Simulation summary

[r2SCAN] hexagonal Cu₉Mn₃Pr₂P₇ (P6̄): mean Bader atomic volume of praseodymium = 18.6 Å3, mean Bader atomic volume of manganese = 11.3 Å3, mean Bader atomic volume of copper = 11.9 Å3, mean Bader atomic volume of phosphorus = 18.4 Å3
[r2SCAN] rhombohedral Ir₂EuBa₇O₁₂ (R32): mean Bader atomic volume of barium = 23.5 Å3, mean Bader atomic volume of europium = 16.9 Å3, mean Bader atomic volume of iridium = 12.6 Å3, mean Bader atomic volume of oxygen = 13.9 Å3
[r²SCAN+U] FrMnF3 (R-3m): mean Bader atomic volume of francium = 36.7 Å3, mean Bader atomic volume of manganese = 10.0 Å3, mean Bader atomic volume of fluorine = 15.3 Å3
[r2SCAN] monoclinic Pd₃Mg₂ (C2/m): mean Bader atomic volume of magnesium = 5.4 Å3, mean Bader atomic volume of palladium = 22.1 Å3
[r2SCAN] orthorhombic Ga₉Mn₂La₃ (Immm): mean Bader atomic volume of lanthanum = 22.3 Å3, mean Bader atomic volume of manganese = 15.7 Å3, mean Bader atomic volume of gallium = 20.1 Å3
[r2SCAN] Mg8In3Sn2 (Cmmm): mean Bader atomic volume of magnesium = 8.7 Å3, mean Bader atomic volume of indium = 46.5 Å3, mean Bader atomic volume of tin = 58.6 Å3
[r2SCAN] orthorhombic HgMg₂S₃ (Fdd2): mean Bader atomic volume of magnesium = 6.4 Å3, mean Bader atomic volume of mercury = 25.2 Å3, mean Bader atomic volume of sulfur = 34.7 Å3
[r2SCAN] CoNiPd (I4mm): mean Bader atomic volume of cobalt = 10.7 Å3, mean Bader atomic volume of nickel = 11.2 Å3, mean Bader atomic volume of palladium = 14.7 Å3
[r2SCAN] rhombohedral Cr₃NiMg₂S₈ (R3̄m): mean Bader atomic volume of magnesium = 6.4 Å3, mean Bader atomic volume of nickel = 10.0 Å3, mean Bader atomic volume of chromium = 9.7 Å3, mean Bader atomic volume of sulfur = 25.8 Å3
[r2SCAN] Sc8Ru2Ag (Imm2): mean Bader atomic volume of scandium = 13.7 Å3, mean Bader atomic volume of ruthenium = 40.3 Å3, mean Bader atomic volume of silver = 38.1 Å3
[r2SCAN] Ti3Ga2Sn (Cmmm): mean Bader atomic volume of titanium = 12.5 Å3, mean Bader atomic volume of gallium = 19.2 Å3, mean Bader atomic volume of tin = 24.2 Å3
[r2SCAN] monoclinic Ag₃SbI₂F₆ (C2/m): mean Bader atomic volume of silver = 23.4 Å3, mean Bader atomic volume of antimony = 8.3 Å3, mean Bader atomic volume of iodine = 39.5 Å3, mean Bader atomic volume of fluorine = 15.7 Å3
[r²SCAN+U] MgNi2O4 (I41/amd): mean Bader atomic volume of magnesium = 5.2 Å3, mean Bader atomic volume of nickel = 7.5 Å3, mean Bader atomic volume of oxygen = 12.4 Å3
[r2SCAN] Ti4WGa3 (I4/mmm): mean Bader atomic volume of titanium = 11.1 Å3, mean Bader atomic volume of tungsten = 23.0 Å3, mean Bader atomic volume of gallium = 19.1 Å3
[r²SCAN+rVV10] monoclinic BiSe₂ (C2/m): mean Bader atomic volume of bismuth = 24.3 Å3, mean Bader atomic volume of selenium = 29.6 Å3
[r²SCAN+rVV10] tetragonal EuSrCl₄ (P4/mmm): mean Bader atomic volume of strontium = 18.5 Å3, mean Bader atomic volume of europium = 20.3 Å3, mean Bader atomic volume of chlorine = 31.0 Å3